DFT results

compound & symmetry & case & functional & remark & surface energy [J/m^2] \\
\hline
Ca3SiN3F & C2/c & (001) surface, ending in CaF over N & r²SCAN & The ionisation energy lies outside the usual range, so it may be wrong & 1.03 \\
delafossite CuScO2 & R-3m & (01-15) surface, ending in half a plane of Cu over ScO2 & r²SCAN & - & 1.25 \\
orthorhombic InYbBa$_2$Se$_5$ (010) & #36 & outermost layer Se, subsurface InSe & r2SCAN+rVV10 & - & 0.49 \\
β-MoO$_3$ (102) & - & outermost layer O, subsurface MoO & r²SCAN & - & 0.40 \\
fluorite-type Sn$_2$Pt (110) & - & outermost layer a half-occupied layer of Sn2Pt, subsurface Sn2Pt & r²SCAN & - & 0.67 \\
monoclinic Sc$_6$GeTe$_5$ (010) & #12 & outermost layer Te, subsurface Te and 2 Sc & r²SCAN & - & 0.64 \\
SmCu2Sn2 & P4/nmm & (100) surface, ending in SmCu2Sn2 over SmCu2Sn2 & r²SCAN & - & 1.00 \\
Ba2TmCu3O6 & P4/mmm & (103) surface, ending in O over O and O & r²SCAN & - & 0.94 \\